DFT results

We ran HSE06 hybrid DFT on ordered Al0.75In0.25N [Pm-3m, #221] and found that its computed band-gap energy is 3.26 eV.
When the (010) surface of RbGaP [C2/m] (7.9 Å film) is calculated with N12-SX, the computed band-gap energy is 1.06 eV.
We ran r2SCAN meta-GGA on AlZnTi4C2 [Amm2, #38] and found that its computed band-gap energy is 0.00 eV.
When BiRb3S4 [I-43m, #217] is calculated with HSE06 hybrid DFT, the computed band-gap energy is 2.54 eV.
We ran DFT-LDA on the (11-20) surface of Cd3Zn2S2Te3 [R3m] (4.3 Å film) and found that its computed band-gap energy is 2.24 eV.
When the (100) facet of Ti2ZrScP2 [I4mm, #107] (3.7 Å thick) is calculated with HSE12s, the computed band-gap energy is 0.00 eV.
When the (110) facet of Zn4TaZr5 [P4/mmm, #123] (7.1 Å thick) is calculated with HISS, the computed band-gap energy is 0.00 eV.
We ran HSE06 hybrid DFT on AlCu2LaMg [I-4m2, #119] and found that its computed band-gap energy is 0.00 eV.
We ran optPBE-vdW on the (11-20) facet of VTaB4 [P6/mmm, #191] (9.1 Å thick) and found that its computed band-gap energy is 0.00 eV.
We ran HSE06 hybrid DFT on the (10-10) facet of AlAuCa [P-62m, #189] (18.5 Å thick) and found that its computed band-gap energy is 0.00 eV.
When the (110) facet of AlAuTi [I4mm, #107] (6.2 Å thick) is calculated with DFT (PBEsol), the computed band-gap energy is 0.00 eV.
When HgAsP [P3m1, #156] is calculated with HSE06 hybrid DFT, the computed band-gap energy is 0.00 eV.
When IrLaGe [P2_13, #198] is calculated with MS-PBEl, the computed band-gap energy is 0.00 eV. In the lab, IrLaGe (tI12 (LaPtSi), I41md) shows a band gap of 0 eV (a metal, no gap).
We ran BEEF-vdW on the (11-20) facet of ordered Hg0.4Zn0.6Se0.4Te0.6 [R3m, #160] (8.6 Å thick) and found that its computed band-gap energy is 1.06 eV.
When Ir4Bi3SbSe4 [R3] is calculated with DFT (PBEsol), the computed band-gap energy is 0.61 eV.
When a two-dimensional structure of ReOF2 [C2/m, #12] (1-layer) is calculated with v2-sregTM, the computed band-gap energy is 0.00 eV.